[DFT-r2SCAN] CuMg5O6 in C2/m: TMF = 20 K, asymptotic Curie temperature = -18 K
[DFT-r2SCAN] RhSi64 in P-43m, cubic: maximum local spin magnetic moment μ_spin within a sphere = 0.36 μB
[DFT-r2SCAN] Cu6GaSn in P-6m2, hexagonal: CIE 1976 lightness = 75, color coordinate a* = -2, CIELAB b* (+ yellow, − blue) = -7, C* = 7
[DFT-r2SCAN] Cu3S2 in P-421m: resistivity–mean free path product along the worst axis = 30.0 ×10⁻¹⁶ Ω m², transport spin polarization = -2 %